In4BrCl3, sheet by WC (remark: doubtful: it includes the strain energy of another functional's geometry) => E_mix (reference: InCl and InBr sheets of the same type) 5.918 meV/atom